Simulation summary

We ran r2SCAN on the Sc₂Au₂Sn(201) surface (P4/mbm, tetragonal) and found that its surface energy γ is 1.11 J/m^2.

We ran r2SCAN on the YMg₂Ge₂(102) surface (P4/mmm, tetragonal) and found that its surface energy γ is 0.95 J/m^2.

When the La₂SbTe(210) surface (P4/mmm, tetragonal) is calculated with r2SCAN+rVV10, the surface energy γ is 0.86 J/m^2.

We ran r2SCAN on the beta-Ga₂O₃(100) surface (C2/m, monoclinic) and found that its surface energy γ is 0.67 J/m^2.

When the ScAu₄(121) surface (I4/m, tetragonal) is calculated with r2SCAN, the surface energy γ is 1.19 J/m^2.

When the D022 TiAl₃(001) surface (I4/mmm, tetragonal) is calculated with r2SCAN+rVV10, the surface energy γ is 2.13 J/m^2.

We ran r2SCAN on the Mg₂₆NiO₂₇(100) surface (Fm3̄m, cubic) and found that its surface energy γ is 1.08 J/m^2.

We ran r2SCAN+rVV10 on the hP12-WB₂(202̄5) surface (P6₃/mmc, hexagonal) and found that its surface energy γ is 2.83 J/m^2.

We ran r2SCAN on the YMg₂Si₂(111) surface (P4/mmm, tetragonal) and found that its surface energy γ is 0.94 J/m^2.

When the LaOs₄B₄(100) surface (P4₂/n, tetragonal) is calculated with r2SCAN+rVV10, the surface energy γ is 2.75 J/m^2.

We ran r2SCAN+rVV10 on the SrIr₂Si₂(001) surface (I4/mmm, tetragonal) (alternative slab cut) and found that its surface energy γ is 1.39 J/m^2.

When the LaRhGe₂(131) surface (Cmcm, orthorhombic) is calculated with r2SCAN+rVV10, the surface energy γ is 1.28 J/m^2.

When the Zn₁₆OS₁₅(211) surface (I4̄3m, cubic) is calculated with r2SCAN (remark: may be polar), the surface energy γ is 0.93 J/m^2.

When the Si₃₁Bi(411) surface (I4̄3m, cubic) is calculated with r2SCAN, the surface energy γ is 1.41 J/m^2.

We ran r2SCAN on the LiSc₂Ru(110) surface (Fm3̄m, cubic) and found that its surface energy γ is 1.48 J/m^2.

When the ScZrAu₂(111̄) surface (Pm, monoclinic) is calculated with r2SCAN, the surface energy γ is 1.34 J/m^2.